AlBP2 (Pmn21), (100) surface, 8.6 Å film; HISS; E_vac − E_VBM 6.08 eV
ZrSHCl (#160), two-dimensional crystal, 2L; HSE06+D3 (remark: doubtful); E_vac − E_VBM 7.34 eV
CsReF6 (R-3), (11-20) surface, 12.1 Å film; r2SCAN; E_vac − E_VBM 6.07 eV
Sr2CoCuP2 (#187), (11-20)-oriented surface, 7.8-Å-thick slab; HSE06; E_vac − E_VBM 3.37 eV
BeZn3S2Se2 (#160), (11-20)-oriented surface, 3.8-Å-thick slab; r2SCAN+D3(BJ)-ATM; E_vac − E_VBM 6.35 eV
Mg2CoBr6 (#162), two-dimensional crystal, 2L; vdW-DF2; E_vac − E_VBM 6.27 eV
Ba2CdB2O6 (#12), (100)-oriented surface, 8.5-Å-thick slab; HSE03; E_vac − E_VBM 4.97 eV
YAlN2 (#33), (010)-oriented surface, 10.5-Å-thick slab; HISS+SOC; E_vac − E_VBM 4.85 eV
KRhSe2 (#160), (11-20)-oriented surface, 7.7-Å-thick slab; HSE06; E_vac − E_VBM 4.11 eV
Y2SSeH2 (#164), (11-20)-oriented surface, 3.8-Å-thick slab; r2SCAN; E_vac − E_VBM 5.97 eV
MoSSe, sheet; PBEsol; E_vac − E_VBM 5.61 eV
MgBrAt (C2/m), sheet, 2 layers; rVV10; E_vac − E_VBM 5.86 eV
Sr2CoOsO6 (#87), (100)-oriented surface, 5.5-Å-thick slab; r2SCAN; E_vac − E_VBM 3.98 eV
RbCu2I3 (#62), (100)-oriented surface, 13.9-Å-thick slab; HSE06; E_vac − E_VBM 5.39 eV
SnPtO4 (#12), two-dimensional crystal, 3L; r2SCAN+rVV10; E_vac − E_VBM 7.63 eV
Hf2S2TeSe, two-dimensional crystal; MS2; E_vac − E_VBM 5.59 eV
KTlSe3 (#36), (110)-oriented surface, 6.0-Å-thick slab; r2SCAN; E_vac − E_VBM 4.50 eV
silver aluminum ditelluride (#31), (110)-oriented surface, 7.9-Å-thick slab; v2-sregTM; E_vac − E_VBM 5.65 eV
SbAsTe3 (#62), two-dimensional crystal, 2L; r2SCAN+D3(BJ)-ATM; E_vac − E_VBM 4.93 eV
InGaSeTe (#186), two-dimensional crystal, 3L; rVV10 (remark: doubtful); E_vac − E_VBM 5.68 eV
Ti2GeO6 (P42/mnm), (001) surface, 4.4 Å film; HSE06; E_vac − E_VBM 6.03 eV
Pt3NiO8, sheet; r2SCAN; E_vac − E_VBM 7.56 eV
In4GaAs4Sb (#8), (010)-oriented surface, 6.5-Å-thick slab; HISS; E_vac − E_VBM 5.43 eV
CsInVCl6 (#149), (11-20)-oriented surface, 13.0-Å-thick slab; PBEsol (remark: not the ground state); E_vac − E_VBM 4.32 eV
NiV2F12 (#2), two-dimensional crystal, 1L; HISS; E_vac − E_VBM 10.81 eV
ThTlTe2Br (#11), (100)-oriented surface, 9.1-Å-thick slab; TASK; E_vac − E_VBM 6.20 eV
SrCuMnSe3 (Cmcm), (110) surface, 7.5 Å film; HSE06; E_vac − E_VBM 4.71 eV
In2TeS, Se_S defect in a sheet, site fraction 1/9; HSE06 (remark: doubtful); E_vac − E_VBM 6.19 eV
FrLuSe2, thin film exposing the (11-20) face, ca. 8 Å thick, in the ordered crystal's own setting, outermost Fr sites occupied by Cs; HSE06; E_vac − E_VBM 4.73 eV
Ba2SbSnP (#11), (010)-oriented surface, 9.2-Å-thick slab; MS-PBEl; E_vac − E_VBM 3.48 eV
Pb4S3Se (Pmmn), (100) surface, 8.4 Å film; WC; E_vac − E_VBM 4.43 eV
CsRbIn2O2 (#8), (010)-oriented surface, 7.1-Å-thick slab; r2SCAN (remark: doubtful: the cells may differ in a second way, such as a distortion that only some of them made, so their differences needn't come from the stated change); E_vac − E_VBM 3.42 eV